bare RuAl(110), O atom (in C5MoO5; bonded to C and Mo) of reacted Mo(CO)6 (split into C5MoO5 (on Al and Ru) and CO (on Al and Ru)), coverage 1.00 per nm² / r2SCAN ΔSCF on r2SCAN+rVV10 geometries (remark: its lab check passed, but had no case like this; other products may be lower) / core-level O 1s binding energy (from the Fermi level, calibrated to one measured line): 530.98 eV